When tetragonal Ba<sub>2</sub>NbVO<sub>6</sub> (space group #139) is calculated with r²SCAN, the quasi-static Q<sub>LSPR</sub> (−ε<sub>1</sub>/ε<sub>2</sub>) at 633 nm is 0.00, the 633 nm reflectivity is 35 %, the mean interband contribution to Im ε between 800 and 2500 nm is 0.0, the spectrally averaged (700–1350 nm) volume-normalised absorption of a small nanosphere in water is 0.096 μm² per μm³ and the spectrally averaged (400–700 nm) volume-normalised absorption of a small nanosphere in water is 9.8 μm² per μm³. When rhombohedral Ti<sub>4</sub>NbC<sub>3</sub>N<sub>2</sub> (space group #166) (compare: mixture) is calculated with BEEF-vdW, the BEEF-vdW formation energy is -1.111 eV atom⁻¹, the formation energy uncertainty from the BEEF-vdW ensemble is 0.182 eV atom⁻¹, the spread in the energy relative to the mixture of competing phases is 6 meV per atom and the ensemble probability of stability against decomposition into its competing phases is 5 %. When cubic Au<sub>3</sub>Hg<sub>7</sub> (space group #229) is calculated with r²SCAN, the enthalpy of formation is 0.02 eV atom⁻¹. We ran r²SCAN on CrB-type NbB (space group Cmcm) and found that its line resistivity at 8 nm linewidth and 300 K (square cross-section, r2SCAN with any spin-orbit coupling correction) is 24.0 μΩ·cm, its r2SCAN Drude scattering time τ of electrons at 300 K, including any SOC correction is 21.0 fs, its phonon-limited resistivity at 77 K from the Ziman formula (r2SCAN, including any spin-orbit correction) is 0.62 μΩ·cm, its r2SCAN plasma energy including any spin-orbit correction is 4.90 eV, its (1/ρ)(dρ/dT) of the phonon-limited resistivity at 300 K in r2SCAN with any SOC correction is 0.455 % per K and its resistivity anisotropy ρ<sub>max</sub>/ρ<sub>min</sub> is 1.53.